Simulation summary

ordered Ga0.8Al0.2N (space group I-4m2), +1.5% biaxial strain in the (100) plane by MS2 → direction-averaged hole mass mh (harmonic mean) 0.382 m_0
ordered In0.5Ga0.5Te (space group P-6m2) by MACE-MPA-0+D3(BJ) (machine-learned potential) → bulk modulus B0 22 GPa
tin hafnium oxide SnHfO4 (space group P-42_1m) by PBEsol → shear modulus (VRH average) 93.87 GPa, aggregate Young's modulus Y (VRH) 244.4 GPa, single-crystal elastic constant C11 253.2 GPa, single-crystal elastic constant C12 177.6 GPa, single-crystal elastic constant C13 151.8 GPa
NbTaC2 (space group P4/mmm) by PBEsol → electronic density of states near the Fermi level (within about 0.2 eV) 0.329 states/eV per atom, average Fermi velocity 8.750 10⁵ m/s, shear modulus (VRH average) 226.6 GPa, aggregate Young's modulus Y (VRH) 554.2 GPa, single-crystal elastic constant C11 623.1 GPa, single-crystal elastic constant C12 243.3 GPa